Ag₈Ni (space group #139) was studied in DFT-LDA, where its electronic DOS in a window of about ±0.2 eV centered on the Fermi energy equals 0.321 states/eV per atom.
Within DFT-LDA, CoAgCuAl (space group #47) is found to have an electronic DOS in a window of about ±0.2 eV centered on the Fermi energy of 0.514 states/eV per atom and an avg. Fermi velocity v_F of 3.161 10⁵ m/s.
CoPt3Pd4 (space group C2/m) was studied in r2SCAN meta-GGA, where its electronic DOS in a window of about ±0.2 eV centered on the Fermi energy equals 1.042 states/eV per atom, its electron spin polarization in an energy window around E_F equals -32.43 % and its largest local spin magnetic moment μ_spin equals 2.306 μ_B.
Within GGA-PBEsol, Ta5Nb3 (space group P4/mmm) (+0.75% biaxial strain in the (001) plane) is found to have an electronic DOS in a window of about ±0.2 eV centered on the Fermi energy of 1.449 states/eV per atom and a mean in-plane normal stress in the tension-positive convention of 2.048 GPa.